amorphous InGaZnO4 generated with a cooling rate of 3 K/ps, O atom (bonded to 3 In and 1 Ga; 3.47 Å from the defect) at interstitial H (charge -1; as H on metal; nearest metals In at 1.8 Å, Ga at 1.9 Å, Ga at 2.5 Å, Ga at 2.8 Å and In at 3.8 Å) / HSE06 on r2SCAN geometries (remark: such values missed their lab check; a learned potential made the glass; usually not the lowest form at this charge; includes a lasting rearrangement of the glass) / C_Q (e²qQ/h) of ¹⁷O: -2.60 MHz